Simulation summary

1. Ga15MoN16 (Cm, no. 8): r2SCAN meta-GGA magnetic moment 0.09 μB per atom